r2SCAN+rVV10 predicts that NaCl-type ErAs (100)/rhombohedral RbLaSe2 (10-14) has a shortest distance across the interface of 3.00 angstrom and an interfacial dipole shift of 0.75 eV.
r2SCAN predicts that ScB12 in contact with diamond (111) has a specific interface energy γ_i of 1.72 J/m².